{"compound": "Na₂LiZnBr₅", "space_group": "Cmc2₁", "method": "r²SCAN+rVV10", "calculated E_g [eV]": 3.88}
{"compound": "BaPt₂S₃", "space_group": "P4₁2₁2", "method": "DFT-HSE06", "calculated E_g [eV]": 2.07}